Q: What does HISS give for a C dangling bond back-bonded to three Si atoms near the interface of SiO2 on the polar faces of 4H-SiC (model 4) (0.9 Å deep in 4H-SiC, interface 2, C-face (000-1) 4H-SiC/SiO2) (remark: one site in one model; the same calculation in HSE06 failed its lab check)?
A: The trap energy ET − EV for the 0/-1 transition, with EV of 4H-SiC is 2.11 eV.